r²SCAN+rVV10//rev-vdW-DF2 predicts that the reaction RuCp2* → Ru(Cp)* + (Cp)* on Ru(0001) precovered with 10.1 H per nm² (1.59 nm² cell) (remark: the same calculation in rev-vdW-DF2 missed its lab check on clean surfaces' barriers; the search may have missed a lower arrangement of the layer; DFT didn't follow the whole path) has a transition-state energy referenced to the vapor-phase reactant of 0.24 eV.

optB88-vdW//rev-vdW-DF2 predicts that HCHO(ads) → HCO(ads) + H(ads) on Me-amd-precovered (2.5 nm⁻²) Ir(111) (1.61 nm² cell, Me-amd: N,N'-dimethylacetamidinate) (remark: the same calculation in rev-vdW-DF2 missed its lab check on clean surfaces' barriers; any barrier to entering the layer is left out) has a transition-state energy referenced to the vapor-phase reactant of -0.95 eV.

RPBE//rev-vdW-DF2 gives the Mo–(CH3)3CN bond scission step Mo((CH3)3CN)2(N(CH3)2)2* → Mo((CH3)3CN)(N(CH3)2)2* + (CH3)3CN* on an Mo(321) surface carrying 5.4 Al atoms nm⁻² (lateral cell area: 1.67 nm²) a transition-state energy referenced to the vapor-phase reactant of 1.01 eV.

rev-vdW-DF2 predicts that dissociation of CO from adsorbed Rh(acac)(CO)2, leaving Rh(acac)(CO)* and CO*, on Rh(111) with 11.4 Al per nm² precovered (1.57 nm² cell, acac: acetylacetonate) (remark: this method missed its lab check on clean surfaces' barriers; the layer has a lower arrangement that the search missed; the surface itself rearranges; the search may have missed a lower arrangement of the layer) has a transition-state energy referenced to the vapor-phase reactant of -3.43 eV.

rev-vdW-DF2 predicts that the reaction Al(EtCp)Cl2* → AlCl2* + (EtCp)* on Al-terminated NiAl(100) (remark: this method missed its lab check) has a transition-state energy referenced to the vapor-phase reactant of -3.28 eV.

RPBE//rev-vdW-DF2 gives the reaction CO2* → CO* + O* on Si-terminated tetragonal MoSi2(112) precovered with 7.3 O per nm² (1.24 nm² cell) (remark: the layer has a lower arrangement that the search missed; the surface itself rearranges; counts from the reactant's rearranged layer; the top may be too high, as its layer is in a higher form than the reactant's; may include a further rebuilding of the surface; any barrier to entering the layer is left out; only an estimate, as no saddle converged) a transition-state energy referenced to the vapor-phase reactant of 1.17 eV.